DFT results

gas-phase reaction H2O → OH + H by PBE0-D3(BJ) (remark: not checked against measurements) -> reaction enthalpy at 298 K 479.1 kJ mol⁻¹, ΔS at 298 K and 1 bar 110 J/(mol K)
gaseous MgCp2(NHMe2) by PBE0-D3(BJ) -> r_min(Mg–C), centre to ligand 2.313 Å, r_max(Mg–C), central atom to ligand 3.341 Å, d(Mg-N), centre to ligand 2.131 Å, partial charge on the central Mg from IAO population analysis 1.68 e, central-atom Mg charge from Bader charge analysis 1.69 e
CuAl2 (space group I4/mcm), interstitial F, most stable site, F next to 2 Al, F taken from HF with release of H2 by PBEsol on rescaled r2SCAN geometries (remark: not checked against measurements) -> solution energy without ZPE correction -0.08 eV, energy of solution corrected for zero-point vibrations using r2SCAN frequencies -0.13 eV
interstitial H in amorphous InGaZnO4 of low density (5.53 g/cm³), mean over samples by HSE06 + transition-state theory with r2SCAN prefactors (remark: a learned potential made the glass; the activation energy is too high, to judge by measurements) -> log₁₀(D / cm² s⁻¹) in charge state +1 at 100 °C -19.0, log₁₀(D / cm² s⁻¹) in charge state +1 at 200 °C -15.3, log₁₀(D / cm² s⁻¹) in charge state +1 at 300 °C -13.0, log₁₀(D / cm² s⁻¹) in charge state +1 at 400 °C -11.3